First-principles data

triclinic Ga2Al2SiGeO10 (P1) by PBE+D3(BJ) (remark: doubtful: it includes the strain energy of another functional's geometry) → energy of mixing from GaAlGeO5 and GaAlSiO5 in the Pc structure 2.406 meV/atom